First-principles data

* C5H6ClN3 (space group P21/c): hybrid DFT (HSE06) calculated min. direct gap 4.23 eV, calculated fundamental gap including spin–orbit effects 4.22 eV
* Y3Co4Ga4 (space group I-43m): DFT (r2SCAN) average Y Bader charge 1.60 e, average Co Bader charge -0.57 e, average Ga Bader charge -0.63 e